Calculated properties

formula & space group & functional & ΔH_f [eV per atom] \\
\hline
orthorhombic BaSrGeSi₃ & Pnma & r2SCAN meta-GGA & -0.47 \\